Computed values

the tetragonal FePt2 (001) surface (space group I41/amd) (17.2 Å thick film) was studied in DFT-PBEsol, where its work function equals 5.27 eV.
The (010) surface of V4Pd (space group Fmmm) (6.4 Å film) was studied in r2SCAN+D3(BJ)-ATM, where its work function equals 4.93 eV.
Within DFT-PBEsol, the rhombohedral Hf2ZnC (11-20) surface (space group R-3m) (8.1 Å thick film) is found to have a work function of 3.32 eV.
Within HSEsol, a (100)-oriented slab of NiHfAs2 (film thickness ~10 Å, plane indexed on the ordered lattice, P replacing the outermost As atoms) is found to have a work function of 4.66 eV.
The (101) surface of Y5PtZn4 (space group P4/mmm) (13.8 Å film) was studied in DFT-PBEsol, where its work function equals 3.45 eV.
Within DFT-r2SCAN, the tetragonal Sc3AuAl2 (110) surface (space group P4/mmm) (9.6 Å thick film) is found to have a work function of 3.78 eV.
Within DFT-PBEsol, the (111) surface of Pd3Ag (space group Pm-3m) (11.3 Å film) is found to have a work function of 5.22 eV.
the tetragonal Y3AgZn2 (101) surface (space group P4/mmm) (10.1 Å thick film) was studied in MS-B86bl, where its work function equals 3.19 eV.
the hexagonal Ti4NiGaN2 (11-20) surface (space group P-6m2) (4.4 Å thick film) was studied in DFT (LDA), where its work function equals 3.67 eV.
Within DFT-r2SCAN, the tetragonal Nb4WSi3 (101) surface (space group I4/mcm) (6.7 Å thick film) is found to have a work function of 4.02 eV.
the orthorhombic CuZn3Ga (010) surface (space group Cmcm) (11.5 Å thick film) was studied in DFT-PBEsol, where its work function equals 4.27 eV.
the tetragonal LaIr2Ga2 (100) surface (space group P4/nmm) (6.4 Å thick film) was studied in DFT-r2SCAN, where its work function equals 4.05 eV.